an In dangling bond (backed by two P and one O) near the interface of HfO2 on In-terminated InP(001) (1.0 Å into the InP from interface 2, the lower cation-terminated (001) face of InP against HfO2) was studied in HISS (remark: one site in one model; one charge is only metastable; the carrier is trapped on other atoms nearby; the same calculation in HSE06 failed its lab check on Si and SiC), where its thermodynamic charge transition level ε(+1/-1) referenced to the InP valence band maximum equals 2.03 eV.
Within HSE, P on In's site near the interface of Al2O3 on In-terminated InP(001) (8.6 Å into the InP from interface 2, the lower cation-terminated (001) face of InP against Al2O3, at a site bonded to 4 P) (remark: one site in one model; one charge is only metastable; this method missed its lab check) is found to have a thermodynamic charge transition level ε(0/-1) referenced to the InP valence band maximum of 1.71 eV, an E_C − E_t (0/-1, InP) of -0.39 eV, an E_t − E_v (0/-1), a-Al2O3 of 2.94 eV and an E_CBM(a-Al2O3) − ε(0/-1) of 2.49 eV.